Calculations on Ga3Al2NSb4 in R3m with DFT-PBEsol yield a frequency of the lowest Γ-point optical mode (negative values denote imaginary frequencies) of -76.57 cm⁻¹.
Calculations on orthorhombic Sr2LiSi in Amm2, orthorhombic with DFT-PBEsol yield a V/N of 30 Å^3/atom.